First-principles data

1. AgZr₂ [I4/mmm]: LDA (remark: without LO-TO splitting) ω_max(Γ) 204 1/cm
2. InGaAlAs₃ [Cm]: PBEsol directionally averaged hole effective mass (harmonic mean) 0.093 mₑ
3. WSSe, two-dimensional structure, +2% biaxial strain in its plane: PBEsol directionally averaged hole effective mass (harmonic mean) 2.527 mₑ, strain energy per atom 11.55 meV atom⁻¹, average in-plane stress σ_2D (+ tensile, − compressive) 3.122 N/m
4. In₆N₅P [Cm]: PBEsol+D3 volume 16.9 Å³ per atom
5. LiScF₄ [R-3m]: PBEsol (remark: doubtful) m_e* 7.89 mₑ
6. Cd5MgS5Se [P31m]: r2SCAN incompressibility 58 GPa
7. ordered InP₀.₅As₀.₅ [P-4m2]: LDA (remark: without LO-TO splitting) ω_max(Γ) 303 1/cm
8. TiO₂ [P3₁21], +1.6% uniaxial strain along [1-100], other dimensions held: PBEsol calculated direct gap E_g,dir 3.387 eV [experiment: unstrained TiO2 (anatase, I41/amd): smallest direct gap 3.5 eV]